DFT results

Calculations on the bimolecular gas-phase abstraction step Cl + SiH2I2 → SiHI2 + HCl with r²SCAN-D4//ωB97X-D3(BJ) yield a reaction enthalpy at 298 K of -83.6 kJ/mol.

With ωB97M(2)//PBE0-D3(BJ), we obtain for the gas-phase reaction Nb(O)Et3 → Nb(O)HEt2 + C2H4 (remark: not checked against measurements) a reaction enthalpy at 298 K of 108.6 kJ/mol.

Calculations on the vapor-phase oxidative addition (OA) step IrH(CO)3 + NH3 → IrH2(NH2)(CO)3 with PBE0-D3(BJ)//ωB97X-D3(BJ) (remark: the same calculation in ωB97M-V missed its lab check on transition metals' reaction enthalpies) yield a reaction enthalpy at 298 K of 25.7 kJ/mol.

With RPBE//PBE0-D3(BJ), we obtain for the gas-phase reaction Al(N(CH3)2)2(dmap) → Al(CH3N(CH2)CH2CH(CH3)O)(N(CH3)2) + HN(CH3)2 (dmap: 1-dimethylamino-2-propoxide) (remark: not checked against measurements) a reaction enthalpy at 298 K of 123.5 kJ/mol.

Calculations on the gas-phase reaction ZnH(SiH3) → Zn + SiH4 with r²SCAN-D4//PBE0-D3(BJ) (remark: not checked against measurements) yield a reaction enthalpy at 298 K of 16.2 kJ/mol.

Calculations on the gas-phase reaction WCl6 + N2H4 → W(NH2NH)Cl5 + HCl with PBE0-D3(BJ)//ωB97X-D3(BJ) (remark: the same calculation in ωB97M-V missed its lab check on transition metals' reaction enthalpies) yield a reaction enthalpy at 298 K of -49.7 kJ/mol.

With r²SCAN-D4//PBE0-D3(BJ), we obtain for the gas-phase reaction TiH(OtBu)3 → Ti(OtBu)2 + tBuOH (remark: not checked against measurements) a reaction enthalpy at 298 K of 304.0 kJ/mol.

Calculations on the gas-phase reaction RuF5 + NH3 → RuF4(NH2) + HF with ωB97M(2)//PBE0-D3(BJ) (remark: not checked against measurements) yield a reaction enthalpy at 298 K of -99.0 kJ/mol.

Calculations on the gas-phase reaction CuCl + N2H4 → Cu(NH2NH) + HCl with CCSD(T)//ωB97X-D3(BJ) (remark: the same calculation in ωB97M-V missed its lab check on transition metals' reaction enthalpies) yield a reaction enthalpy at 298 K of 139.2 kJ/mol.

Calculations on the gas-phase reaction Sn(iPr)(NMe2)3 → SnH(iPr)(NMe2)2 + MeN=CH2 with ωB97M-V//PBE0-D3(BJ) (remark: not checked against measurements) yield a reaction enthalpy at 298 K of 101.8 kJ/mol, a Gibbs energy of reaction at 298 K and 1 bar of 48 kJ/mol, a Gibbs energy of reaction at 500 K and 1 bar of 9 kJ/mol and a Gibbs energy of reaction at 700 K and 1 bar of -29 kJ/mol.

Calculations on the gas-phase reaction PH2(tBu) → P(tBu) + H2 with PBE0-D3(BJ) (remark: not checked against measurements) yield a reaction enthalpy at 298 K of 224.1 kJ/mol and a reaction entropy at 298 K and 1 bar of 121 J/(mol K).

With ωB97M-V//ωB97X-D3(BJ), we obtain for the gas-phase ligand exchange Ta((CH3)3CN)(N(CH3)2)3 + AlH3 → TaH((CH3)3CN)(N(CH3)2)2 + AlH2(N(CH3)2) (remark: not checked against measurements) a reaction enthalpy at 298 K of -9.5 kJ/mol, a Gibbs energy of reaction at 100 °C and 1 bar of -26.1 kJ/mol, a Gibbs energy of reaction at 200 °C and 1 bar of -31.2 kJ/mol, a Gibbs energy of reaction at 300 °C and 1 bar of -36.4 kJ/mol and a Gibbs energy of reaction at 400 °C and 1 bar of -41.6 kJ/mol.

With PBE0-D3(BJ)//ωB97X-D3(BJ), we obtain for the gas-phase ligand exchange RhCl(CO)2 + AlH3 → RhH(CO)2 + AlH2Cl (remark: not checked against measurements) a reaction enthalpy at 298 K of -76.8 kJ/mol.

With CCSD(T)//PBE0-D3(BJ), we obtain for the gas-phase reaction GeCl3(NEt2) → GeCl3(NHEt) + C2H4 (remark: not checked against measurements) a reaction enthalpy at 298 K of 73.6 kJ/mol.

With CCSD(T)//PBE0-D3(BJ), we obtain for the gas-phase reaction MgF2 + H2O → MgF(OH) + HF (remark: not checked against measurements) a reaction enthalpy at 298 K of 55.2 kJ/mol.

Calculations on the gas-phase reaction RhCp(CO)2 + H2 → RhH(CO)2 + CpH with r²SCAN-D4//PBE0-D3(BJ) (remark: not checked against measurements) yield a reaction enthalpy at 298 K of 184.3 kJ/mol.